DFT results

Calculations on gaseous ZrCl3(NiPr2)⁻ (doublet, anion of: trichloro(diisopropylamido)zirconium) with ωB97X-D3(BJ) yield a largest Cl-Zr-N angle of 126 degrees.